Q: What does RPBE on rescaled r²SCAN geometries give for a B interstitial defect in V2N (P-31m, trigonal) (B2H6 and H2 partial pressures of 1 bar each, compound formation neglected) (remark: not checked against measurements; the lowest interstitial has a host atom off its site, which may take a high barrier to reach; in the undisturbed crystal it would dissolve less, bind to vacancies more strongly and perhaps move faster)?
A: The log10 of the solubility in B atoms per host atom (100 °C) is -3.3.

Task: estimate the rev-vdW-DF2 result for the hfac (hexafluoroacetylacetonate) H-loss step Rh(hfac)(CO)2* → Rh(CF3C(O)CC(CF3)O)(CO)2* + H* on Rh(111) precovered with 10.2 Si per nm² (1.57 nm² cell, hfac: hexafluoroacetylacetonate) (remark: this method missed its lab check on clean surfaces' barriers; the surface itself rearranges; the barrier may be too high, as the path starts above the reactants' lowest state).
Answer: activation barrier from the adsorbed reactant 0.71 eV